Computed values

PET-OMat-S (machine-learned potential) run on Ce2TeS [P4/mmm], +1% biaxial strain in the (100) plane, other dimensions held finished: strain energy per atom = 1.927 meV/atom, direction-averaged in-plane stress σ_ip (positive for tension) = 1.065 GPa